Computed values

CoFe6Si (001) surface in P4/mmm, tetragonal | DFT (r2SCAN) | γ_surf: 2.26 J/m^2
BiMg2O4 (210) surface in Fd-3m, cubic | DFT (r2SCAN) | γ_surf: 1.05 J/m^2
Cd2DyPd (001) surface in Cmcm, orthorhombic | DFT (r2SCAN) | γ_surf: 1.08 J/m^2
HfN5Zr5 (20-1) surface in C2/m, monoclinic | DFT (PBEsol) | γ_surf: 1.72 J/m^2
Ag17AlPt9 (10-11) surface in R3m, rhombohedral | DFT (r2SCAN) | γ_surf: 1.15 J/m^2
MnPt4Cu3 in I4/mmm, (114) surface | DFT (r2SCAN) | γ_surf: 1.66 J/m^2
CsInSe3Zn (010) surface in Cmcm, orthorhombic | r2SCAN+rVV10 | γ_surf: 0.33 J/m^2
Al8B16Bi7MoO48 (11-1) surface in C2, monoclinic | DFT (r2SCAN) (remark: may be polar) | γ_surf: 0.94 J/m^2
Sc16MgAl47 in I4/mmm, (001) surface | DFT (r2SCAN) | γ_surf: 1.46 J/m^2
beta-Mn2O7V2 (110) surface | r2SCAN+U | γ_surf: 0.58 J/m^2
HfO3Sn (100) surface in Amm2, orthorhombic | r2SCAN+rVV10 | γ_surf: 1.07 J/m^2
As7BiIn8 (110) surface in F-43m, cubic | r2SCAN+rVV10 | γ_surf: 0.62 J/m^2
Ca6O8Ta (100) surface in Fm-3m, cubic | DFT (r2SCAN) | γ_surf: 0.66 J/m^2
Be8BiCd8Ge16P31 (11-1) surface in P1, triclinic | DFT (r2SCAN) | γ_surf: 0.81 J/m^2
OSnTi3 (310) surface in Pm-3m, cubic | DFT (r2SCAN) | γ_surf: 1.41 J/m^2
ordered NiGe0.125Si0.875 (1-11) surface in P-1, triclinic, spin-restricted | DFT (r2SCAN) | γ_surf: 1.72 J/m^2
Cd2NTi4 (311) surface in Fd-3m, cubic | DFT (r2SCAN) | γ_surf: 1.36 J/m^2
InHf3N2 in P63/mmc, (0001) surface | DFT (LDA) | γ_surf: 2.00 J/m^2
Al4Ni2Sc3 (010) surface in Cmcm, orthorhombic | DFT (r2SCAN) | γ_surf: 1.50 J/m^2
Ca4CuMg (111) surface in F-43m, cubic | DFT (r2SCAN) | γ_surf: 0.61 J/m^2
B2La3N5 (010) surface in P2_1/c, monoclinic | DFT (r2SCAN) | γ_surf: 1.08 J/m^2
chalcopyrite CdP2Sn (101) surface in I-42d, tetragonal | r2SCAN+rVV10 | γ_surf: 0.89 J/m^2
Cu3Er3Sb4 (310) surface in I-43d, cubic | DFT (r2SCAN) | γ_surf: 1.09 J/m^2
B2Co2Nd (103) surface in I4/mmm, tetragonal, spin-restricted | DFT (r2SCAN) | γ_surf: 2.08 J/m^2